Simulation summary

BaPdSn3 (I4mm, No. 107), cell and coordinates from the r²SCAN meta-GGA by HSE06 + Boltzmann transport with a constant mean free path (remark: the same calculation in r2SCAN missed its lab check; a component's sign depends on the scattering that is assumed) => ordinary Hall effect (OHE) coefficient in a weak a-axis magnetic field at 295 K (negative for electrons) -1.20 ×10⁻¹⁰ m³/C, R_H (ordinary, B → 0, B ∥ c, T = 295 K, negative if electron-like) 6.03 ×10⁻¹⁰ m³/C, direction-averaged ordinary low-field Hall coefficient R_H at 295 K (negative for electrons) 1.21 ×10⁻¹⁰ m³/C
polar Pca2₁ Hf0.5Zr0.5O2 containing Ca on 6.25% of cation sites together with compensating O-site vacancies on 3.12% of O sites, cell relaxed to zero stress, single Hf15Zr15Ca2O62 SQS, all units switched together via the tetragonal structure by r2SCAN+rVV10 (remark: the tetragonal structure is distorted) => volume per cation at the transition state 33.79 Å^3, calculated VBM–CBM gap (at the transition state) 4.18 eV
clean TiN(100) surface, reaction [C5H7O2]* + Hf(NMe2)4 → NMe2* + [C5H7O2]Hf(NMe2)3* (Hf(NMe2)4 = tetrakis(dimethylamido)hafnium) at a full inhibitor layer of acetylacetone (enol) (bound by Hacac → C5H7O2* + ½ H2; 3.4 per nm²), surface cell area 1.78 nm², p = 10 Pa by transition-state theory on rev-vdW-DF2//r2SCAN+rVV10 (remark: not checked against measurements; from a constrained structure, not a true saddle; its electronic state is in doubt; the final products' energy is unknown; with estimated vibrations) => log10 of the net rate per site in s⁻¹ at 150 °C, ignoring competing reactions -46.3, log10 of the net rate per site in s⁻¹ at 250 °C, ignoring competing reactions -38.9, log10 of the net rate per site in s⁻¹ at 350 °C, ignoring competing reactions -33.8
NH adsorbate on non-crystalline HfO2 with an areal density of 6.7 OH groups per nm², adsorbed as the whole molecule, 0.84 per square nanometre by HSE06-D3//r2SCAN+rVV10 (remark: not checked against measurements; one small patch, and a learned potential made the glass; a bond of the surface opens) => energy of adsorption, negative when adsorption is favorable -2.21 eV
elementary step HCHO* → CH2* + O* on the Si-terminated (111) surface of CoSi2 at a preadsorbed Si coverage of 16.1 nm⁻², 1.12 nm² of surface per periodic cell by RPBE//rev-vdW-DF2 (remark: not checked against measurements) => ΔE_rxn (species adsorbed separately) 0.40 eV
beta-Ga2O3 (C2/m), vacancy on O's site, threefold (two tetrahedral Ga neighbors) O site, neutral, averaged over directions by HSE06 (partly with r2SCAN force constants) + T-matrix and Boltzmann transport (remark: the same calculation in r2SCAN missed its lab check; a lower structure may have been missed; this charge state may not be the stable one) => lattice heat conductivity for 1 × 10¹⁷ defects per cubic centimetre at 300 K 16.2 W/(m K), phononic thermal conductivity at 300 K with 1 × 10¹⁸ defects per cubic centimeter 16.2 W/(m K), lattice thermal conductivity (LTC) with 1 × 10^19 defects/cm^3 at T = 300 K 16.1 W/(m K), κ_latt(300 K) at a defect concentration of 1×10²⁰ cm⁻³ 14.8 W/(m K), k_L (300 K, defect conc. 1e21 cm⁻³) 10.3 W/(m K)
low-density amorphous InGaZnO4 (5.24 g/cm³), Ga atom (neighbours O at 1.79, 1.81, 1.85 and 1.86 Å; nearest metal In at 2.88 Å), defect-free, melt-quenched sample 6 by LAK ΔSCF on r2SCAN geometries (remark: not checked against measurements; a learned potential made the glass) => Ga 2p binding energy relative to the average for gallium in the defect-free film -0.32 eV
CH2CHC* → CHCHC* + H* on the Mo/N-terminated β-Mo2N(001) surface by harmonic transition-state theory on optB88-vdW//rev-vdW-DF2 (remark: the same calculation in rev-vdW-DF2 missed its lab check on barriers; the program warned about an electronic state) => log10 of the forward rate constant in s⁻¹ at 200 °C -2.0, log10 of the forward rate constant in s⁻¹ at 300 °C 0.7, log10 of the forward rate constant in s⁻¹ at 400 °C 2.6
CaF2 (Fm-3m), N on F's site by r2SCAN with HSE06 band edges (remark: the carriers may be the host's own; a charge may not be stable) => max. stable charge state q 3 e
zirconium nitride (Fm-3m, No. 225), Ti solute, element-rich limits at μ_i = μ_i(pure element) or where a vacancy formation energy reaches zero, other compounds neglected by RPBE on r2SCAN geometries (remark: not checked against measurements) => equilibrium E_a for interstitial diffusion from the ground-state site, Zr-rich 8.65 eV, equilibrium E_a for interstitial diffusion from the ground-state site, N-rich 10.62 eV
gaseous MoF5(NHtBu)⁺, doublet, cation of: (tert-butylamido)pentafluoromolybdenum by ωB97X-D3(BJ) (remark: the ion is at best metastable) => largest angle subtended at Mo by F and N 177 deg
reaction CHCC* → CH* + C2* on Mo/Si-terminated tetragonal MoSi2(110) by harmonic transition-state theory on rev-vdW-DF2 (remark: this method missed its lab check on barriers; the saddle has no imaginary mode on a rigid slab; a much lower path may exist) => log10 of the forward rate constant in s⁻¹ at 200 °C -0.6, log10 of the forward rate constant in s⁻¹ at 300 °C 1.6, log10 of the forward rate constant in s⁻¹ at 400 °C 3.2, log10 of the site-normalized backward rate constant in s⁻¹ at unit coverages, 300 °C -6.2
one Cs atom on a free-standing 1H-WSe2 sheet with an isolated W vacancy, adatom arriving from the upper side, at its relaxed position by r2SCAN+rVV10 => atoms-in-molecules (AIM) charge on Cs 0.88 e, Cs magnetic moment (Hirshfeld) 0.00 Bohr magnetons, total spin moment M_tot 1 Bohr magnetons, nearest-neighbour Cs–Se distance 3.44 angstrom
bare Mo(110), reaction Ru(EtCp)2 → C14H17Ru* + H* (by C-H scission; Ru(EtCp)2 = bis(ethylcyclopentadienyl)ruthenium) at a full inhibitor layer of butanethiol (bound by BuSH → C4H9S* + ½ H2; 5.9 per nm²), less one molecule per cell,, 1.54 nm² cell, gas at 10 Pa by transition-state theory on rev-vdW-DF2//r2SCAN+rVV10 (remark: not checked against measurements; an unconfirmed saddle; the inhibitors move aside, over an unknown barrier; with estimated vibrations) => activation energy for reaction out of the adsorbed state from the Arrhenius equation at 250 °C 1.53 eV, log10(k/s⁻¹) from the adsorbed state at 250 °C -1.8, log10 of the backward rate constant (s⁻¹) at 250 °C 6.4, log10 of the reaction probability at 250 °C -15.2
(111) intrinsic SF in a zincblende ZnSe0.75Te0.25 mixed crystal with randomly distributed alloy atoms, unsegregated by r2SCAN => fault-normal expansion 0.025 angstrom
gaseous TiCp(OH)⁺, doublet, cation of: (cyclopentadienyl)(hydroxo)titanium by ωB97X-D3(BJ) => zero-point vibrational energy (ZPVE) 2.644 eV
SiI2* on Si-terminated PtSi(011) (setting with b < a < c) by detailed balance with unit sticking on optB88-vdW//rev-vdW-DF2 (remark: the same calculation in rev-vdW-DF2 missed its lab check on binding energies) => base-10 logarithm of the desorption rate constant in s⁻¹ at 200 °C -6.4, base-10 logarithm of the desorption rate constant in s⁻¹ at 300 °C -2.3, base-10 logarithm of the desorption rate constant in s⁻¹ at 400 °C 0.5
cadmium telluride (F-43m, No. 216), pure shear stress on the (111) plane in the [11-2] direction by RPBE => τ_true at shear strain γ = 21% 1.46 GPa, τ_true at shear strain γ = 24.5% 1.59 GPa, τ_true at shear strain γ = 28% 1.71 GPa, τ_true at shear strain γ = 31.5% 1.81 GPa, τ_true at shear strain γ = 35% 1.90 GPa, τ_true at shear strain γ = 38.5% 1.98 GPa
amorphous In-Ga-Zn oxide (In:Ga:Zn = 2:3:1), In atom (bonded to 6 O; 2.54 Å from the defect) at interstitial H (charge -1; as a hydroxyl; nearest metals Ga at 2.5 Å, In at 2.5 Å, Ga at 2.6 Å, Ga at 3.0 Å and Ga at 3.0 Å) by LAK on r2SCAN geometries (remark: such values missed their lab check, which had only other elements; a learned potential made the glass; it may ionize in a larger cell; metals trap two of the electrons, and in HSE06 such forms are almost never as stable as charge +1) => C_Q(¹¹⁵In) 226 MHz
the reaction SiH3Cl* → SiH2Cl* + H* on Si-terminated TaSi2(10-12) by optB88-vdW//rev-vdW-DF2 (remark: the same calculation in rev-vdW-DF2 missed its lab check; it probably has a faster way to split) => activation barrier relative to the adsorbed reactant 0.05 eV, E_TS − E(gas-phase reactant) -0.75 eV
Ir(cyclo[CCH2CH2CHCHCH2CH2CH])(MeCp) adsorbed on Ir(111) precovered with 5.0 O per nm², 1.61 nm² of surface per periodic cell by optB88-vdW//rev-vdW-DF2 (remark: the same calculation in rev-vdW-DF2 missed its lab check on clean surfaces) => formation energy referenced to solid Ir and gas-phase CH4 and H2 12.01 eV, adsorption energy relative to that on the clean surface (positive = destabilized) 0.60 eV
gas-phase DEA reaction VOF3 + e⁻ → VF3⁻ + O by ωB97M-V//ωB97X-D3(BJ) (remark: not checked against measurements; unsure, as CCSD(T) disagrees) => thermodynamic threshold energy at 0 K 3.39 eV
polar orthorhombic (Pca21) Hf0.5Zr0.5O2 with Gd on 12.5% of the cation sites and Nb on 12.5% of the cation sites, stress-free, one quasi-random Hf12Zr12Gd4Nb4O64 cell, uniform polarization reversal with oxygen crossing the cation planes, through Pbcm by r2SCAN+rVV10 (remark: this method missed its lab check; real films switch at far lower fields) => forward-switching intrinsic E_c, from the steepest gradient of the energy–polarization path 13.8 MV/cm, E_c (intrinsic, max. path slope, backward) 14.2 MV/cm
the gas-phase dissociation Ta(OH)2 → Ta(OH) + OH by CCSD(T)//ωB97X-D3(BJ) (remark: not checked against measurements; a ground state's spin is unsure; spin-contaminated) => bond dissociation energy at 0 K 5.81 eV
the gas-phase insertion SiCl(CH3)3 + SiCl2 → CH3SiCl(CH3)SiCl2CH3 by r2SCAN-D4//ωB97X-D3(BJ) (remark: the same calculation in ωB97M-V missed its lab check on activation energies) => enthalpic barrier at 298 K from infinitely separated reactants along the singlet reaction path 85.0 kJ mol⁻¹
the reaction CH3NC(CH3)NCH* + O* → CH3NC(CH3)NC* + OH* on Cu(111) by rev-vdW-DF2 (remark: not checked against measurements) => ΔE_rxn (species adsorbed separately) -0.44 eV
gas-phase dissociative ionization e⁻ + Ga(SiMe3)Cl2 → Ga(SiMe3)Cl⁺ (rearranged) + Cl + 2 e⁻ by PBE0-D3(BJ)//ωB97X-D3(BJ) (remark: not checked against measurements) => thermodynamic threshold energy at 0 K 9.75 eV
bilayer of a-HfO2 on top of a-SiO2, O atom (bonded to 2 Si at 1.70 to 1.71 Å and 1 Hf at 2.33 Å; 1.4 Å into the amorphous SiO2 from the interface) in a stack by r2SCAN ΔSCF on HSE06 geometries (remark: atoms' shifts narrowly missed their lab check; one small model of the interface; includes this model's interface dipole) => oxygen 1s binding energy minus its average over the interior of the amorphous HfO2 layer 2.19 eV
gas-phase DEA reaction InH2(NH2) + e⁻ → InH(NH2)⁻ + H by ωB97M-V//ωB97X-D3(BJ) (remark: not checked against measurements; a structure keeps a stray imaginary mode) => thermodynamic threshold energy at 0 K 1.57 eV
Σ17 [1-10] symmetric tilt grain boundary on the (223) plane of rocksalt HfN by RPBE (remark: not checked against measurements; a lower structure may exist; the cut leaves faces that lie above the crystal's plain ones; may depend on the cell's size) => work of separation 2.91 J/m2
carbon (Fd-3m, No. 227), Y at a substitutional site, [defect] = 1×10²⁰ cm⁻³, q = -1, ignoring scattering from mobile carriers by r2SCAN + T-matrix and Boltzmann transport (remark: this method missed its lab check on dopants that give free carriers) => κ_lat at 300 K with the defects modeled as pure mass disorder 565 W/(m K), lattice thermal conductivity at 300 K with defect scattering from force-constant changes only 478 W/(m K)
interstitial Zn atom in sp²-bonded a-BN, net charge +1, Fermi energy at midgap, cell average over ground-state sites by r2SCAN+rVV10 on r2SCAN geometries (remark: not checked against measurements; the glass is a bond-switching model; the glass settled further in some cells) => dissolution energy relative to bulk Zn 0.86 eV, solution energy relative to an isolated Zn atom -0.83 eV